Simulation summary

Task: estimate the B3LYP-D4/C-PCM result for the first intermediate in the aqueous cleavage of the Si-N bond of Si(NH2)2F-NHSiH3 (a cluster model of silicon nitride) by F⁻ (3 further explicit waters, etchant at 1 mol/L, associative path; at this point: adduct).
Answer: Si-N distance (bond to the leaving group) 1.745 Å, Si-O distance (new bond) 1.833 Å and angle between the new bond and the bond to the leaving group 90 degrees

Task: estimate the B3LYP-D4/C-PCM result for TS2 for cleavage of the Si–N bond of Si(OH)3–NH2 (silicon nitride cluster model) by aqueous H3PO4 (1 further explicit water, etchant at 1 mol/L, associative path; at this point: Si-N breaks and H transfer).
Answer: Si-N distance (bond to the leaving group) 3.018 Å and magnitude of the imaginary frequency 138 cm-1

Q: What does ωB97X-D3(BJ) give for the gas-phase reaction Si(CH3)3(NHSi(CH3)3) + cyclo[CH2SiH2CH2SiH2] → Si(CH3)3(CH2SiH2CH2SiH2NHSi(CH3)3) (second reactant: a molecular model of a carbosilane ring of two Si; surface modeled: a low-k organosilicate)?
A: The Si-N distance (broken bond, in the product) is 4.41 Å and the Si-N Mayer bond order (broken bond, in the product) is 0.00.

Task: estimate the B3LYP-D4/C-PCM result for the third transition state in the aqueous cleavage of the Si-N bond of Si(NH2)3-NHSiH3 (a cluster model of silicon nitride) by acid hydrolysis with H3O⁺ (3 further explicit waters, etchant at 1 mol/L, associative path; at this point: Si-O forms).
Answer: Si-N distance (bond to the leaving group) 1.736 Å, magnitude of the imaginary frequency 58 cm-1, Si-O distance (forming bond) 2.577 Å and angle between the forming bond and the bond to the leaving group 178 degrees

Q: What does B3LYP-D4/C-PCM give for the first transition state in the aqueous cleavage of the Si-N bond of Si(NH2)2(OH)-NHSiH3 (a cluster model of silicon nitride) by OH⁻ with N(CH3)4⁺ (3 further explicit waters, etchant at 1 mol/L, its parts already together, associative path; at this point: Si-O forms)?
A: The Si-N distance (bond to the leaving group) is 1.750 Å, the magnitude of the imaginary frequency is 116 cm-1, the Si-O distance (forming bond) is 2.527 Å and the angle between the forming bond and the bond to the leaving group is 173 degrees.

Task: estimate the B3LYP-D4/C-PCM result for the first transition state in the aqueous cleavage of the Si-N bond of Si(NHSiH3)(NH2)2-NHSiH3 (a cluster model of silicon nitride) by acid hydrolysis with H3O⁺ (3 further explicit waters, etchant at 1 mol/L, associative path; at this point: Si-O forms).
Answer: Si-N distance (bond to the leaving group) 1.709 Å, magnitude of the imaginary frequency 90 cm-1, Si-O distance (forming bond) 2.366 Å and angle between the forming bond and the bond to the leaving group 80 degrees

Task: estimate the B3LYP-D4/C-PCM result for the second transition state in the aqueous cleavage of the Si-N bond of Si(NHSiH3)2F-NHSiH3 (a cluster model of silicon nitride) by F⁻ with NH4⁺ (3 further explicit waters, etchant at 1 mol/L, its parts already together, associative path; at this point: H transfer).
Answer: Si-N distance (bond to the leaving group) 1.822 Å and magnitude of the imaginary frequency 1012 cm-1

Task: estimate the B3LYP-D4/C-PCM result for the fourth transition state in the aqueous cleavage of the Si-N bond of Si(NHSiH3)(NH2)2-NH2 (a cluster model of silicon nitride) by H3PO4 (3 further explicit waters, etchant at 1 mol/L, associative path; at this point: Si-O forms).
Answer: Si-N distance (bond to the leaving group) 1.926 Å, magnitude of the imaginary frequency 80 cm-1, Si-O distance (forming bond) 2.847 Å and angle between the forming bond and the bond to the leaving group 80 degrees

Q: What does B3LYP-D4/C-PCM give for the fourth transition state in the aqueous cleavage of the Si-N bond of Si(NH2)3-NHSi(OH)3 (a cluster model of silicon nitride) by HF with H3O⁺ (3 further explicit waters, etchant at 1 mol/L, its parts already together, associative path; at this point: H transfer)?
A: The Si-N distance (bond to the leaving group) is 1.770 Å and the magnitude of the imaginary frequency is 552 cm-1.

Q: What does ωB97X-D3(BJ) give for the gas-phase reaction Si(CH3)3(N(CH3)2) + Si(NH2)(OSiH3)3 → Si(CH3)3(NH2) + Si(OSiH3)3(N(CH3)2) (second reactant: a molecular model of an amino group on oxide; surface modeled: silicon oxynitride)?
A: The Si-N distance (new bond in the first product) is 1.73 Å, the Si-N Mayer bond order (new bond in the first product) is 1.15, the Hirshfeld charge on the Si in the first product is 0.41 e, the Si-N distance (new bond in the second product) is 1.69 Å, the Si-N Mayer bond order (new bond in the second product) is 1.21 and the Hirshfeld charge on the Si at the reaction site in the second product is 0.57 e.

Task: estimate the B3LYP-D4/C-PCM result for the fourth transition state in the aqueous cleavage of the Si-N bond of Si(NH2)F2-NHSiH3 (a cluster model of silicon nitride) by water (helped by H3PO4) (3 further explicit waters, etchant at 1 mol/L, associative path; at this point: H transfer).
Answer: Si-N distance (bond to the leaving group) 1.934 Å and magnitude of the imaginary frequency 777 cm-1

Q: What does B3LYP-D4/C-PCM give for the first intermediate in the aqueous cleavage of the Si-N bond of Si(NH2)3-NH2 (a cluster model of silicon nitride) by two HF (3 further explicit waters, etchant at 1 mol/L, its parts already together, associative path; at this point: adduct)?
A: The Si-N distance (bond to the leaving group) is 2.009 Å, the Si-F distance (new bond) is 1.746 Å and the angle between the new bond and the bond to the leaving group is 179 degrees.

Task: estimate the B3LYP-D4/C-PCM result for the intermediate in the aqueous cleavage of the Si-N bond of Si(OH)3-N(SiH3)2 (a cluster model of silicon nitride) by acid hydrolysis with H3O⁺ (3 further explicit waters, etchant at 1 mol/L, associative path; at this point: adduct).
Answer: Si-N distance (bond to the leaving group) 1.969 Å

Q: What does B3LYP-D4/C-PCM give for the third intermediate in the aqueous cleavage of the Si-N bond of Si(NHSiH3)2(NH2)-NH2 (a cluster model of silicon nitride) by water (helped by H2PO4⁻) (3 further explicit waters, etchant at 1 mol/L, associative path; at this point: adduct)?
A: The Si-N distance (bond to the leaving group) is 1.971 Å.

Q: What does B3LYP-D4/C-PCM give for the first intermediate on the aqueous Si–N cleavage pathway for HF-assisted water attack on the silicon nitride cluster Si(NH2)2(OH)-NHSiH3 (3 further explicit waters, etchant at 1 mol/L, associative path; at this point: adduct)?
A: The Si-N distance (bond to the leaving group) is 1.739 Å.

Task: estimate the ωB97X-D3(BJ) result for the reactant complex of the gas-phase reaction HN(CH3)2 + Si(OCH3)(OSiH3)3 → CH3OH + Si(OSiH3)3(N(CH3)2) (singlet; second reactant: a molecular model of a methoxy group; surface modeled: silica).
Answer: Si-N distance (bond that the reaction forms) 3.23 Å and Si-N Mayer bond order (bond that the reaction forms) 0.00

Task: estimate the ωB97X-D3(BJ) result for the gas-phase ligand exchange SiH3N(CH3)2 + AlI3 → SiH3I + Al(N(CH3)2)I2.
Answer: Si-N distance (reacting bond in the first reactant) 1.72 Å, Si-N Mayer bond order (reacting bond in the first reactant) 1.11, Hirshfeld charge on the Si in the first reactant 0.34 e, Al-I distance (reacting bond in the second reactant) 2.43 Å, Al-I Mayer bond order (reacting bond in the second reactant) 1.29 and Hirshfeld charge on the Al in the second reactant 0.35 e

Task: estimate the B3LYP-D4/C-PCM result for the first transition state in the aqueous cleavage of the Si-N bond of Si(NH2)2(OH)-NH2 (a cluster model of silicon nitride) by acid hydrolysis with H3O⁺ (3 further explicit waters, etchant at 1 mol/L, associative path; at this point: Si-O forms).
Answer: Si-N distance (bond to the leaving group) 1.874 Å, magnitude of the imaginary frequency 94 cm-1, Si-O distance (forming bond) 2.626 Å and angle between the forming bond and the bond to the leaving group 175 degrees

Task: estimate the B3LYP-D4/C-PCM result for intermediate INT1 of aqueous-phase Si–N bond scission by OH⁻ in the Si3N4 model cluster Si(OH)3-NHSi(OH)3 (3 further explicit waters, etchant at 1 mol/L, associative path; at this point: adduct).
Answer: Si-N distance (bond to the leaving group) 1.754 Å

Task: estimate the ωB97X-D3(BJ) result for gaseous Si(NEt2)2⁺ (doublet, cation of: bis(diethylamido)silicon).
Answer: Si-N distance (center to ligand) 1.665 Å and N-Si-N angle 119 degrees

Task: estimate the ωB97X-V result for the transition state of the gas-phase reaction RuO4 + Si(NH2)(OSiH3)3 → RuO3(OSi(OSiH3)3)(NH2) (singlet path, step 2 of 2; second reactant: a molecular model of an amino group on oxide; surface modeled: silicon oxynitride).
Answer: Si-N distance (bond that the reaction breaks) 2.22 Å, Si-N Mayer bond order (bond that the reaction breaks) 0.39, Ru-N distance (bond that the reaction forms) 2.03 Å, Ru-N Mayer bond order (bond that the reaction forms) 0.91, Si-O distance (bond that the reaction forms) 1.68 Å and Si-O Mayer bond order (bond that the reaction forms) 0.96

Task: estimate the B3LYP-D4/C-PCM result for the third transition state in the aqueous cleavage of the Si-N bond of Si(NH2)3-N(SiH3)2 (a cluster model of silicon nitride) by HF with H3PO4 (3 further explicit waters, etchant at 1 mol/L, its parts already together, associative path; at this point: Si-O forms and 2 H transfers).
Answer: Si-N distance (bond to the leaving group) 1.752 Å, magnitude of the imaginary frequency 74 cm-1, Si-O distance (forming bond) 2.812 Å and angle between the forming bond and the bond to the leaving group 167 degrees

Task: estimate the B3LYP-D4/C-PCM result for the seventh transition state in the aqueous cleavage of the Si-N bond of Si(NH2)3-NHSiH3 (a cluster model of silicon nitride) by water (helped by H2SO4) (3 further explicit waters, etchant at 1 mol/L, its parts already together, associative path; at this point: Si-N breaks).
Answer: Si-N distance (bond to the leaving group) 2.814 Å and magnitude of the imaginary frequency 84 cm-1

Q: What does B3LYP-D4/C-PCM give for the first transition state (TS1) for breaking the Si-N bond of the Si3N4 model cluster Si(OH)F2-NHSiH3 with HF2⁻(aq) (3 further explicit waters, etchant at 1 mol/L, associative path; at this point: Si-F forms)?
A: The Si-N distance (bond to the leaving group) is 1.697 Å, the magnitude of the imaginary frequency is 141 cm-1, the Si-F distance (forming bond) is 2.343 Å and the angle between the forming bond and the bond to the leaving group is 80 degrees.

Q: What does ωB97X-D3(BJ) give for the reactant complex of the gas-phase reaction Hf(N(CH3)2)4 + SiH(NH2)3 → HfH(N(CH3)2)3 + Si(NH2)3(N(CH3)2) (singlet; second reactant: a molecular model of a hydride on nitride; surface modeled: silicon nitride)?
A: The Si-N distance (bond that the reaction forms) is 1.84 Å and the Si-N Mayer bond order (bond that the reaction forms) is 0.81.

Task: estimate the B3LYP-D4/C-PCM result for the third transition state in the aqueous cleavage of the Si-N bond of SiF3-NHSiH3 (a cluster model of silicon nitride) by water (helped by ethylenediamine) (3 further explicit waters, etchant at 1 mol/L, associative path; at this point: H transfer).
Answer: Si-N distance (bond to the leaving group) 1.809 Å and magnitude of the imaginary frequency 320 cm-1

Q: What does B3LYP-D4/C-PCM give for the first transition state in the aqueous cleavage of the Si-N bond of SiF2-NH in the ring SiF2NH(SiH2NH)2 (a cluster model of silicon nitride) by water (3 further explicit waters, in pure water, associative path; at this point: Si-O forms)?
A: The Si-N distance (bond to the leaving group) is 1.715 Å, the magnitude of the imaginary frequency is 119 cm-1, the Si-O distance (forming bond) is 2.411 Å and the angle between the forming bond and the bond to the leaving group is 81 degrees.

Task: estimate the B3LYP-D4/C-PCM result for the fourth transition state in the aqueous cleavage of the Si-N bond of Si(NH2)2F-NHSiH3 (a cluster model of silicon nitride) by HF2⁻ (4 further explicit waters, etchant at 1 mol/L, associative path; at this point: H transfer).
Answer: Si-N distance (bond to the leaving group) 1.915 Å and magnitude of the imaginary frequency 1016 cm-1

Task: estimate the B3LYP-D4/C-PCM result for TS3 of the aqueous Si(NH2)3-NHSi(NH2)3 + HF2⁻ reaction (Si–N cleavage, cluster model of SiN_x) (3 further explicit waters, etchant at 1 mol/L, associative path; at this point: H transfer).
Answer: Si-N distance (bond to the leaving group) 1.886 Å and magnitude of the imaginary frequency 1017 cm-1

Task: estimate the B3LYP-D4/C-PCM result for the third intermediate in the aqueous cleavage of the Si-N bond of Si(NH2)3-NH2 (a cluster model of silicon nitride) by water (helped by H2PO4⁻) (3 further explicit waters, etchant at 1 mol/L, associative path; at this point: adduct).
Answer: Si-N distance (bond to the leaving group) 1.981 Å

Q: What does B3LYP-D4/C-PCM give for the second transition state in the aqueous cleavage of the Si-N bond of Si(NHSiH3)3-NH2 (a cluster model of silicon nitride) by HF with HCl (3 further explicit waters, etchant at 1 mol/L, its parts already together, associative path; at this point: H transfer)?
A: The Si-N distance (bond to the leaving group) is 1.985 Å and the magnitude of the imaginary frequency is 647 cm-1.

Q: What does B3LYP-D4/C-PCM give for the third intermediate in the aqueous cleavage of the Si-N bond of SiF3-NHSiH3 (a cluster model of silicon nitride) by water (helped by H2PO4⁻) (3 further explicit waters, etchant at 1 mol/L, associative path; at this point: adduct)?
A: The Si-N distance (bond to the leaving group) is 1.962 Å.